[CCSD(T)//ωB97X-D3(BJ)] gas-phase dissociative electron attachment e⁻ + CdMe2 → CdMe + CH3⁻ (remark: not checked against measurements): thermochemical threshold Eth(0 K) = 2.62 eV
[r2SCAN-D4//ωB97X-D3(BJ)] dissociative electron attachment to gas-phase WCl₂(OH) yielding Cl⁻ and WCl(OH) (remark: not checked against measurements; a ground state's spin is unsure): thermochemical threshold Eth(0 K) = 1.18 eV
[CCSD(T)//ωB97X-D3(BJ)] dissociative ionization of gaseous IrI(CO)₂ into Ir(CO)₂ + I⁺ + 2 e⁻ by electron impact (remark: not checked against measurements; includes a large, rough spin-orbit shift): thermochemical threshold Eth(0 K) = 13.08 eV
[CCSD(T)//ωB97X-D3(BJ)] dissociative attachment process e + HfOF₂ → O + HfF₂⁻ in the gas phase (remark: not checked against measurements): thermochemical threshold Eth(0 K) = 5.97 eV
[CCSD(T)//ωB97X-D3(BJ)] gas-phase dissociative ionization e⁻ + As(OEt) → As + OEt⁺ (rearranged) + 2 e⁻ (remark: not checked against measurements): thermochemical threshold Eth(0 K) = 8.97 eV
[ωB97M-V//ωB97X-D3(BJ)] the gas-phase dissociative ionization e⁻ + SiHEt → SiH⁺ + C2H5 + 2 e⁻ (remark: not checked against measurements): thermochemical threshold Eth(0 K) = 10.73 eV
[B2GP-PLYP-D3(BJ)//ωB97X-D3(BJ)] the gas-phase ion-pair formation e⁻ + TiCp(NMe2)3 → Ti(NMe2)3⁺ + Cp⁻ + e⁻ (remark: not checked against measurements): thermochemical threshold Eth(0 K) = 7.22 eV
[ωB97M-V//ωB97X-D3(BJ)] the gas-phase ion-pair formation e⁻ + Mo(iPrCp)2H2 → Mo(iPrCp)2H⁺ (rearranged) + H⁻ + e⁻ (remark: not checked against measurements; a ground state's spin is unsure): thermochemical threshold Eth(0 K) = 7.81 eV